{"compound": "amorphous GeS2 network", "system": "one CO2 molecule, single-cell bottleneck, center-to-nearest-atom distance 2.67 Å in the pristine glass, closest approach 2.88 Å between C and S", "method": "r²SCAN+rVV10", "remark": "a learned potential made the glass", "jump length across the barrier [Å]": 3.7, "max. net displacement of a matrix atom in the diffusion jump [Å]": 0.6, "E_TS − E(shallower site) for that single hop at coarser settings [eV]": 0.26, "energy barrier for that single jump from its lower-energy side at coarser settings [eV]": 0.49}
{"compound": "amorphous HfAl2O5", "system": "one Ar atom, at one cell's bottleneck, centred 1.09 Å from the nearest atom of the undisturbed glass, closest contact Ar to O 2.43 Å", "method": "r²SCAN+rVV10", "remark": "a learned potential made the glass; bonds of the glass change; one of the path's saddles is unconfirmed, so the barrier may be too low", "jump length across the barrier [Å]": 1.0, "max. net displacement of a matrix atom in the diffusion jump [Å]": 1.2, "E_TS − E(shallower site) for that single hop at coarser settings [eV]": 0.78, "energy barrier for that single jump from its lower-energy side at coarser settings [eV]": 0.94}
{"compound": "hydrogenated amorphous silicon carbonitride (a-SiCN:H, 21 at.% H, Si46N32C26H28 cell)", "system": "one Xe atom, at one cell's bottleneck, in a ring of 10 Si, 6 C and 4 N atoms, centred 1.83 Å from the nearest atom of the undisturbed glass, closest contact Xe to H 2.49 Å", "method": "r²SCAN+rVV10", "remark": "the glass is a bond-switching model", "jump length across the barrier [Å]": 5.1, "max. net displacement of a matrix atom in the diffusion jump [Å]": 0.4, "E_TS − E(shallower site) for that single hop at coarser settings [eV]": 1.03, "energy barrier for that single jump from its lower-energy side at coarser settings [eV]": 1.27}
{"compound": "Si44O66 model of amorphous SiOₓ with x = 1.5", "system": "one triplet O2 molecule, at one cell's bottleneck, in a ring of 7 Si and 5 O atoms, centred 1.99 Å from the nearest atom of the undisturbed glass, closest contact O to O 2.43 Å", "method": "r²SCAN+rVV10", "remark": "the glass is a bond-switching model; the search can miss sites where the gas takes an electron or reacts", "jump length across the barrier [Å]": 6.4, "max. net displacement of a matrix atom in the diffusion jump [Å]": 0.1, "E_TS − E(shallower site) for that single hop at coarser settings [eV]": 1.11, "energy barrier for that single jump from its lower-energy side at coarser settings [eV]": 1.21}
{"compound": "amorphous InGaZnO4 network", "system": "one Ne atom, at one cell's bottleneck, in a ring of 2 Ga, 2 In, 1 Zn and 5 O atoms, centred 1.79 Å from the nearest atom of the undisturbed glass, closest contact Ne to O 2.31 Å", "method": "r²SCAN+rVV10", "remark": "a learned potential made the glass; bonds of the glass change", "jump length across the barrier [Å]": 4.9, "max. net displacement of a matrix atom in the diffusion jump [Å]": 1.1, "E_TS − E(shallower site) for that single hop at coarser settings [eV]": 0.73, "energy barrier for that single jump from its lower-energy side at coarser settings [eV]": 1.41}
{"compound": "amorphous As2Se3 network", "system": "one He atom, single-cell bottleneck, center-to-nearest-atom distance 2.47 Å in the pristine glass, closest approach 2.77 Å between He and As", "method": "r²SCAN+rVV10", "remark": "a learned potential made the glass", "jump length across the barrier [Å]": 6.0, "max. net displacement of a matrix atom in the diffusion jump [Å]": 0.3, "E_TS − E(shallower site) for that single hop at coarser settings [eV]": 0.08, "energy barrier for that single jump from its lower-energy side at coarser settings [eV]": 0.28}
{"compound": "amorphous Al2SiO5", "system": "one Kr atom, at one cell's bottleneck, in a ring of 4 Al, 2 Si and 6 O atoms, centred 1.93 Å from the nearest atom of the undisturbed glass, closest contact Kr to O 2.62 Å", "method": "r²SCAN+rVV10", "remark": "a learned potential made the glass; bonds of the glass change; one of the path's saddles is unconfirmed, so the barrier may be too low", "jump length across the barrier [Å]": 5.8, "max. net displacement of a matrix atom in the diffusion jump [Å]": 0.4, "E_TS − E(shallower site) for that single hop at coarser settings [eV]": 1.93, "energy barrier for that single jump from its lower-energy side at coarser settings [eV]": 1.98}
{"compound": "amorphous CaMgSi2O6", "system": "one Ar atom, at one cell's bottleneck, in a ring of 1 Ca, 2 Mg, 3 Si and 6 O atoms, centred 1.53 Å from the nearest atom of the undisturbed glass, closest contact Ar to O 2.50 Å", "method": "r²SCAN+rVV10", "remark": "a learned potential made the glass; bonds of the glass change", "jump length across the barrier [Å]": 4.6, "max. net displacement of a matrix atom in the diffusion jump [Å]": 0.8, "E_TS − E(shallower site) for that single hop at coarser settings [eV]": 0.89, "energy barrier for that single jump from its lower-energy side at coarser settings [eV]": 2.18}
{"compound": "amorphous Sc2O3 network", "system": "one He atom, at one cell's bottleneck, in a ring of 3 Sc and 3 O atoms, centred 1.82 Å from the nearest atom of the undisturbed glass, closest contact He to O 2.01 Å", "method": "r²SCAN+rVV10", "remark": "a learned potential made the glass", "jump length across the barrier [Å]": 3.1, "max. net displacement of a matrix atom in the diffusion jump [Å]": 0.2, "E_TS − E(shallower site) for that single hop at coarser settings [eV]": 0.90, "energy barrier for that single jump from its lower-energy side at coarser settings [eV]": 1.08}